non-crystalline In–Ga–Zn oxide with [In]:[Ga]:[Zn] = 2:3:1, Ga atom (bonded to 4 O; 3.60 Å from the defect) at interstitial H (charge +1; as a hydroxyl; nearest metals Ga at 2.4 Å, Ga at 2.6 Å, In at 2.7 Å, Ga at 2.8 Å and Ga at 3.0 Å) by LAK on r2SCAN geometries (remark: such values missed their lab check; a learned potential made the glass) => ⁷¹Ga quadrupole coupling constant (C_Q) 11.7 MHz
glassy Ga2O3, Ga atom (bonded to 4 O at 1.82 to 1.87 Å), pristine structure from quench run 6 by LAK on r2SCAN geometries (remark: such values missed their lab check; a learned potential made the glass) => ⁷¹Ga quadrupole coupling constant (C_Q) 9.0 MHz